Simulation summary

| compound | symmetry | theory | result |
|---|---|---|---|
| Sr2TaVO6 (strontium tantalum vanadium oxide) | I4/m | r2SCAN+U | electric field gradient Vzz at Sr -2.54 ×10²¹ V/m²; (Vxx − Vyy)/Vzz at the Sr site 0.00; magnitude of e²qQ/h at the Sr site 18.8 MHz; max. NQR freq. (Sr) 3.13 MHz; electric field gradient Vzz at Ta -4.17 ×10²¹ V/m²; (Vxx − Vyy)/Vzz at the Ta site 0.00 |
| C9H4MnN2O4 | P21/c | r2SCAN+rVV10 | electric field gradient Vzz at Mn 4.73 ×10²¹ V/m²; (Vxx − Vyy)/Vzz at the Mn site 0.72; magnitude of e²qQ/h at the Mn site 37.7 MHz; max. NQR freq. (Mn) 10.5 MHz |